- low-density amorphous InGaZnO₄ (5.24 g/cm³), O atom (bonded to 2 In and 1 Zn; 2.73 Å from the defect) at an O vacancy holding one H (charge +1; as H on metal; the missing O was bonded to 1 In and 2 Zn; nearest metals In at 1.9 Å, Zn at 2.2 Å, Zn at 2.3 Å, Zn at 3.3 Å and In at 4.1 Å): r²SCAN (remark: not checked against measurements; a learned potential made the glass; includes a lasting rearrangement of the glass; without the cell's charged background, about 0.2 eV higher per unit of positive charge; with the core hole its sign may differ) initial-state oxygen 1s core-electron binding energy minus its mean value in the film without defects -0.41 eV, O 1s BE shift (initial state only, same atom, defective minus pristine) 0.00 eV
- a-InZnO (In:Zn = 2:1), O atom (neighbours Zn at 1.97 Å (which has 4 O), In at 2.20 Å (5 O), In at 2.27 Å (7 O), In at 2.37 Å (6 O); 2.76 Å from the defect) at an O vacancy (charge +2; the missing O was bonded to 3 In; nearest metals In at 2.1 Å, In at 2.6 Å, In at 3.4 Å, In at 3.5 Å and In at 3.5 Å): r²SCAN (remark: not checked against measurements; a learned potential made the glass; without the cell's charged background, about 0.2 eV higher per unit of positive charge; with the core hole its sign may differ) initial-state oxygen 1s core-electron binding energy minus its mean value in the film without defects 0.31 eV, O 1s BE shift (initial state only, same atom, defective minus pristine) 0.52 eV
- non-crystalline In–Ga–Zn oxide with [In]:[Ga]:[Zn] = 2:1:1, O atom (bonded to 3 In and 1 Ga; 2.99 Å from the defect) at an O vacancy (charge 0; the missing O was bonded to 3 In and 1 Zn; nearest metals Zn at 1.7 Å, In at 2.1 Å, In at 2.1 Å, In at 2.6 Å and In at 3.5 Å): r²SCAN (remark: not checked against measurements; a learned potential made the glass; with the core hole its sign may differ) initial-state oxygen 1s core-electron binding energy minus its mean value in the film without defects -0.16 eV, O 1s BE shift (initial state only, same atom, defective minus pristine) 0.04 eV
- a-InGaO (In:Ga = 2:1), O atom (bonded to 4 In; 3.99 Å from the defect) at interstitial H (charge -1; as a hydroxyl; nearest metals In at 2.5 Å, Ga at 2.5 Å, In at 2.6 Å, In at 2.6 Å and In at 2.9 Å): r²SCAN (remark: not checked against measurements; a learned potential made the glass; it may ionize in a larger cell; metals trap two of the electrons, and in HSE06 such forms are almost never as stable as charge +1; includes a lasting rearrangement of the glass; without the cell's charged background, about 0.2 eV higher per unit of positive charge; with the core hole its sign may differ) initial-state oxygen 1s core-electron binding energy minus its mean value in the film without defects 0.09 eV, O 1s BE shift (initial state only, same atom, defective minus pristine) 0.06 eV
- non-crystalline In–Ga–Zn oxide with [In]:[Ga]:[Zn] = 1:3:6, O atom (bonded to 2 Ga and 1 Zn; 3.08 Å from the defect) at an O vacancy holding one H (charge -1; as H on metal; the missing O was bonded to 1 In, 2 Ga and 1 Zn; nearest metals Ga at 1.7 Å, Ga at 1.7 Å, Zn at 1.9 Å, In at 2.6 Å and Ga at 3.2 Å): r²SCAN (remark: not checked against measurements; a learned potential made the glass; metals trap two of the electrons, and in HSE06 such forms are almost never as stable as charge +1; without the cell's charged background, about 0.2 eV higher per unit of positive charge; with the core hole its sign may differ) initial-state oxygen 1s core-electron binding energy minus its mean value in the film without defects -0.31 eV, O 1s BE shift (initial state only, same atom, defective minus pristine) -0.23 eV
- non-crystalline In–Ga–Zn oxide with [In]:[Ga]:[Zn] = 2:2:1, O atom (bonded to 2 Ga and 1 Zn; 3.68 Å from the defect) at interstitial H (charge -1; as H on metal; nearest metals Ga at 1.6 Å, In at 2.5 Å, Zn at 3.3 Å, Zn at 3.3 Å and In at 3.3 Å): r²SCAN (remark: not checked against measurements; a learned potential made the glass; usually not the lowest form at this charge; without the cell's charged background, about 0.2 eV higher per unit of positive charge; with the core hole its sign may differ) initial-state oxygen 1s core-electron binding energy minus its mean value in the film without defects -0.06 eV, O 1s BE shift (initial state only, same atom, defective minus pristine) 0.04 eV
- non-crystalline In–Ga–Zn oxide with [In]:[Ga]:[Zn] = 5:1:6, O atom (bonded to 3 In and 1 Zn; 3.03 Å from the defect) at interstitial H (charge -1; as H on metal; nearest metals In at 1.9 Å, Zn at 1.9 Å, Zn at 3.0 Å, In at 3.1 Å and In at 3.3 Å): r²SCAN (remark: not checked against measurements; a learned potential made the glass; usually not the lowest form at this charge; without the cell's charged background, about 0.2 eV higher per unit of positive charge; with the core hole its sign may differ) initial-state oxygen 1s core-electron binding energy minus its mean value in the film without defects -0.38 eV, O 1s BE shift (initial state only, same atom, defective minus pristine) 0.01 eV
- non-crystalline In–Ga–Zn oxide with [In]:[Ga]:[Zn] = 3:1:2, O atom (bonded to 2 In and 2 Zn; 3.05 Å from the defect) at interstitial H (charge -1; as a hydroxyl; nearest metals Ga at 2.5 Å, In at 2.8 Å, Zn at 2.8 Å, Zn at 3.2 Å and Ga at 3.3 Å): r²SCAN (remark: not checked against measurements; a learned potential made the glass; it may ionize in a larger cell; metals trap two of the electrons, and in HSE06 such forms are almost never as stable as charge +1; without the cell's charged background, about 0.2 eV higher per unit of positive charge; with the core hole its sign may differ) initial-state oxygen 1s core-electron binding energy minus its mean value in the film without defects -0.12 eV, O 1s BE shift (initial state only, same atom, defective minus pristine) 0.00 eV